DFT results

formula; case; method; remark; result
vacuum-separated HfO2 (001) slab containing 12 cation planes and constructed from the non-centrosymmetric orthorhombic structure (space group Pca2_1); polar axis [001], coverage of 2 H2O per 26 Å² on each face, with 1 H⁺ per 26 Å² shifted from the positive face to the negative face; one-shot HSE06 on r²SCAN+rVV10 orbitals and geometries; "not checked against measurements; sensitive to the arrangement of H; the k-mesh can miss a band edge"; "ionisation energy (polarization's positive face) 6.79 eV; ionisation energy (polarization's negative face) 5.48 eV; electron affinity (polarization's positive face) 1.96 eV; electron affinity (polarization's negative face) 0.65 eV; theoretical band gap (counting any surface states) 4.83 eV"
unsupported (001) nanosheet comprising 6 cationic layers of m-ZrO2 (P21/c); surface excess of 1 O per 27 Å² on each side, as peroxo species; one-shot HSE06 on r²SCAN+rVV10 orbitals and geometries; "not checked against measurements; the k-mesh can miss a band edge"; "ionisation energy (mean of both faces) 7.89 eV; electron affinity (mean of both faces) 2.74 eV; theoretical band gap (counting any surface states) 5.16 eV"